* Ag6ZnTl (space group P4/mmm): PBEsol (remark: doubtful: it includes the strain energy of another functional's geometry) ΔHf 0.0 eV per atom
* AlTaO4 (space group P2/c): MACE-MPA-0 (machine-learned potential) ΔHf -3.1 eV per atom